Simulation summary

crystal & case & functional & remark & result \\
\hline
gas-phase dissociative electron attachment e⁻ + InMe(SiMe3) → In(SiMe3) + CH3⁻ & - & B2GP-PLYP-D3(BJ)//ωB97X-D3(BJ) & not checked against measurements & Eth (thermochemical, 0 K) 1.39 eV \\
bare Ru(0001) slab & reaction HfI4 → HfI3* + I* at a full inhibitor layer of trimethoxy(propyl)silane (bound by Si(nPr)(OMe)3 → SiC6H15O3* + ½ H2; 1.9 per nm²), 1.57 nm² periodic slab, gas held at 10 Pa & transition-state theory on rev-vdW-DF2//r²SCAN+rVV10 & not checked against measurements; from a constrained structure, not a true saddle; other bonds change too; the inhibitors move aside, over an unknown barrier; the top may be a constrained point on the way into the layer; with estimated vibrations & base-10 logarithm of the reverse rate coefficient in s⁻¹ at 250 °C -9.6 \\
amorphous multicomponent oxide with In, Ga and Zn cations in a mole ratio of 1:3:2 & O atom (bonded to 1 In and 2 Ga; 3.32 Å from the defect) at interstitial H (charge -1; as H on metal; nearest metals Ga at 1.6 Å, Zn at 2.0 Å, Ga at 2.6 Å, Ga at 2.9 Å and Ga at 3.0 Å) & DFT (r2SCAN) & such values missed their lab check; a learned potential made the glass; usually not the lowest form at this charge & ¹⁷O C_Q 5.06 MHz; quadrupole asymmetry parameter η 0.27 \\
Si3N4 on Si(111) & N atom (bonded to 3 Si at 1.75 to 1.83 Å; 5.5 Å into the amorphous Si3N4 from the interface) in a stack & r²SCAN ΔSCF on HSE06 geometries & atoms' shifts narrowly missed their lab check; one small model of the interface & ΔEB(N 1s) referenced to the average line position inside the a-Si3N4 layer 0.39 eV \\
Ir(111) (clean surface) & surface Ir atom (bonded to 9 Ir, and to Cl and Mo of the adsorbate; 0.1 Å above the adsorbate-free surface's top heavy atom) beside intact adsorbed MoOCl4, θ = 0.98 nm⁻² & r²SCAN+rVV10 & partly dissociated, with a bond stretched by over 18%; at best metastable, as a reacted form is lower & Ir-Ir bond length (min) 2.69 Å; largest bond length d(Ir–Ir) 2.80 Å; Ir(surface)-Cl(adsorbate) bond distance 2.39 Å; Ir(surface)-Mo(adsorbate) bond distance 2.91 Å \\
HF on Rh(211) & - & r²SCAN+rVV10//rev-vdW-DF2 & the same calculation in rev-vdW-DF2 missed its lab check on binding energies; the slab's lower magnetic state isn't used & harmonic free energy of adsorption at 10 Pa and 200 °C 0.50 eV; harmonic free energy of adsorption at 10 Pa and 300 °C 0.69 eV; harmonic free energy of adsorption at 10 Pa and 400 °C 0.88 eV \\
a-In-Ga-Zn-O (In:Ga:Zn = 1:3:6) containing an F_i defect & charge state -1, F⁻ ion bound to Zn (1.98 Å) and Zn (1.98 Å) & DFT (r2SCAN) & a learned potential made the glass & largest harmonic vibrational wavenumber with only the defect atoms free to move 371 cm^-1; net charge on that F (Bader partitioning) -0.79 e \\
SiO2 in non-crystalline form & one Ar atom & transition-state theory on rev-vdW-DF2 on r²SCAN+rVV10 geometries & not checked against measurements; a learned potential made the glass; uncertain by an order of magnitude or more & decadic logarithm of the gas permeability coefficient in mol/(m s Pa), low-concentration limit, 25 °C, median of 5 model cells -35.5; decadic logarithm of the gas permeability coefficient in mol/(m s Pa), low-concentration limit, 200 °C, median of 5 model cells -27.6; decadic logarithm of the gas permeability coefficient in mol/(m s Pa), low-concentration limit, 400 °C, median of 5 model cells -23.6; decadic logarithm of the gas permeability coefficient in mol/(m s Pa), low-concentration limit, 900 °C, median of 5 model cells -19.6 \\